Compound, Space group, System, Theory, Lowest ω_opt(Γ) (< 0 if imaginary) [1/cm]
Re3Si4, I4/mmm, on the lattice of Mn3Si4, PBEsol, 115.1
WCuAl, Fmmm, -, PBEsol, 96.42
Au2MgSi2Sr, P-3m1, on the lattice of SrMgCu2Si2, PET-OMat-S (machine-learned potential), 44.78
4H-carborundum, -, +1.5% shear strain between [0001] and [1-100], PBEsol, 187.9